| Formula | Case | Theory | Remark | q_IAO(C) in the ground state [e] |
|---|---|---|---|---|
| SiO2/4H-SiC (polar faces) | C atom (bonded to 4 Si at 1.86 to 1.91 Å; 3.1 Å from the defect's centre; 3.8 Å into the 4H-SiC from the interface at the Si face (0001) of 4H-SiC) at a C vacancy (charge +2; 6.4 Å into the 4H-SiC from the interface at the Si face (0001) of 4H-SiC) in a stack | HSE06 | one small model of the interface | -1.03 |